Calculated properties

Within r2SCAN meta-GGA, BeAl2Se4 (space group Fd-3m, no. 227) is found to have a highest zone-centre line's slope with pressure of 7.80 cm⁻¹ per GPa, a highest zone-centre line's Grüneisen parameter of 1.35, a highest Raman-active line's slope with pressure of 11.61 cm⁻¹ per GPa, a least Grüneisen parameter of a zone-centre line above 50 cm⁻¹ of -0.21, a bulk modulus under hydrostatic pressure of 79 GPa and a highest vibration at Γ, without the longitudinal shift of 459 cm⁻¹. calcium ferrite-type CaAl2O4 was studied in r2SCAN meta-GGA, where its highest zone-centre line's slope with pressure equals 3.40 cm⁻¹ per GPa, its highest zone-centre line's Grüneisen parameter equals 0.88, its highest Raman-active line's slope with pressure equals 3.82 cm⁻¹ per GPa, its least Grüneisen parameter of a zone-centre line above 50 cm⁻¹ equals 0.86, its bulk modulus under hydrostatic pressure equals 205 GPa and its highest vibration at Γ, without the longitudinal shift equals 796 cm⁻¹. TiRu4BeSi2 (space group I41/amd, no. 141) was studied in r2SCAN meta-GGA, where its highest zone-centre line's slope with pressure equals 3.21 cm⁻¹ per GPa, its highest zone-centre line's Grüneisen parameter equals 2.05, its highest Raman-active line's slope with pressure equals 2.84 cm⁻¹ per GPa, its least Grüneisen parameter of a zone-centre line above 50 cm⁻¹ equals 1.36, its bulk modulus under hydrostatic pressure equals 265 GPa and its highest vibration at Γ, without the longitudinal shift equals 414 cm⁻¹. Cr2Ti2O7 (space group P-1, no. 2) was studied in r2SCAN+U, where its highest zone-centre line's slope with pressure equals 3.99 cm⁻¹ per GPa, its highest zone-centre line's Grüneisen parameter equals 1.01, its highest Raman-active line's slope with pressure equals 3.99 cm⁻¹ per GPa, its least Grüneisen parameter of a zone-centre line above 50 cm⁻¹ equals -0.03, its bulk modulus under hydrostatic pressure equals 199 GPa and its highest vibration at Γ, without the longitudinal shift equals 785 cm⁻¹.